Calculated properties

Q: What does rev-vdW-DF2 give for Ru(0001) slab with adsorbed cyclo[C(CH(CH3)2)CH(O)CHC(CH3)CHCH] (remark: this method missed its lab check)?
A: The formation energy (against CH4(g), H2O(g) and H2(g)) is 6.67 eV.